## Al_2 cluster adsorbed on the α-cristobalite SiO₂(101) surface at a coverage of 4.9 single silanols/nm², unreacted on the surface
r2SCAN+rVV10 results
remark: this method missed its lab check
energy of the heaped or upright form less the flat-lying form: 0.11 eV

## Au_6 on TiN(111):NH, with NH in all sites of the next N layer, unreacted on the surface
DFT-PBEsol results
remark: the same calculation in r2SCAN+rVV10 missed its lab check; a larger cell may hold a lower, longer shape; an idealized termination
energy of the heaped or upright form less the flat-lying form: -0.07 eV

## Ag6 cluster adsorbed on monolayer WSe₂, unreacted on the surface
rev-vdW-DF2 results
remark: the same calculation in r2SCAN+rVV10 missed its lab check; the flat form isn't level
energy of the heaped or upright form less the flat-lying form: -0.12 eV

## Mo4 cluster adsorbed on monolayer MoS₂, unreacted on the surface
rev-vdW-DF2 results
remark: the same calculation in r2SCAN+rVV10 missed its lab check; rests on an intact structure that is metastable against reacting with the surface; the flat form isn't level
energy of the heaped or upright form less the flat-lying form: -0.74 eV

## cluster of 6 Au atoms on the bare (0001) surface of α-Al₂O₃, unreacted on the surface
DFT-PBEsol results
remark: the same calculation in r2SCAN+rVV10 missed its lab check; the flat form isn't level
energy of the heaped or upright form less the flat-lying form: 0.64 eV

## a 5-atom Ag cluster on Pt(111), unreacted with the surface
DFT-PBEsol results
remark: the same calculation in r2SCAN+rVV10 missed its lab check
energy of the heaped or upright form less the flat-lying form: 0.67 eV

## supported Ru_3 cluster on 1L SnS₂ (1T polytype), unreacted on the surface
r2SCAN+rVV10 results
remark: this method missed its lab check; a much lower form may have been missed; rests on an intact structure that is metastable against reacting with the surface; its magnetic state differs between methods; the flat form isn't level
energy of the heaped or upright form less the flat-lying form: 0.67 eV

## Ag3 cluster adsorbed on monolayer WS₂, unreacted on the surface
r2SCAN+rVV10 results
remark: this method missed its lab check
energy of the heaped or upright form less the flat-lying form: -0.25 eV

## tantalum cluster (n = 6) on a bare GaN(101̄0) substrate, unreacted on the surface
DFT-PBEsol results
remark: the same calculation in r2SCAN+rVV10 missed its lab check; a larger cell may hold a lower, longer shape; rests on an intact structure that is metastable against reacting with the surface; the flat form isn't level
energy of the heaped or upright form less the flat-lying form: 0.54 eV

## Sb_2/m-HfO₂(1̄11) (clean surface), unreacted on the surface
DFT-PBEsol results
remark: the same calculation in r2SCAN+rVV10 missed its lab check; the heaped form may be barely stable, or a saddle
energy of the heaped or upright form less the flat-lying form: 0.81 eV

## Ta cluster with 4 atoms on Cu(111), unreacted on the surface
r2SCAN+rVV10 results
remark: this method missed its lab check
energy of the heaped or upright form less the flat-lying form: 0.66 eV

## Ag cluster with 3 atoms on Ru(0001), unreacted on the surface
r2SCAN+rVV10 results
remark: this method missed its lab check; the program warned about an electronic state; the heaped form may be barely stable, or a saddle
energy of the heaped or upright form less the flat-lying form: 1.46 eV

## Sb cluster with 4 atoms on W(110), unreacted on the surface
DFT-PBEsol results
remark: the same calculation in r2SCAN+rVV10 missed its lab check; a much lower form may have been missed; a larger cell may hold a lower, longer shape
energy of the heaped or upright form less the flat-lying form: 4.92 eV

## a 3-atom Re cluster on graphene, unreacted with the surface
DFT-PBEsol results
remark: the same calculation in r2SCAN+rVV10 missed its lab check; the flat form isn't level
energy of the heaped or upright form less the flat-lying form: -0.90 eV

## a 6-atom Mn cluster on monolayer h-BN, unreacted with the surface
HSE06+D3(BJ)//r2SCAN+rVV10 results
remark: the same calculation in r2SCAN+rVV10 missed its lab check; the program warned about an electronic state
energy of the heaped or upright form less the flat-lying form: -0.98 eV

## rhodium cluster (n = 2) on a bare MgO(100) substrate, unreacted on the surface
HSE06+D3(BJ)//r2SCAN+rVV10 results
remark: the same calculation in r2SCAN+rVV10 missed its lab check
energy of the heaped or upright form less the flat-lying form: 0.51 eV